## In3S6Sc (space group R3)
G0W0 from r2SCAN (with r2SCAN's spin-orbit coupling added) results
calculated E_g,dir − E_g (G0W0+SOC): 0.13 eV